First-principles data

| formula | symmetry | system | theory | remark | result | lab value |
|---|---|---|---|---|---|---|
| Co2B | I4/mcm | -0.5% uniaxial strain along [110] | r²SCAN | - | calculated bandgap 0.00 eV | unstrained Co2B (I4/mcm): band gap 0 eV (a metal, no gap) |
| HfCl4 | P2/c | +2% (001) biaxial strain | HSE06@PBE | - | calculated bandgap 5.46 eV | - |
| TaFeSr2O6 | P4/mmm | +2% (001) biaxial strain | r²SCAN | - | length of lattice vector a 4.040 Å; lattice constant c 7.985 Å; theoretical density 6.472 g/cm3; average nearest-neighbor distance 2.126 Å; minimum distance from O to its nearest neighbors 1.940 Å; maximum distance from O to its first-shell neighbors 2.052 Å | - |
| C6H22N2O6P2 | P2_1/c | - | TASK | doubtful | orientationally averaged effective hole mass (harmonic average) 5.491 m0 | - |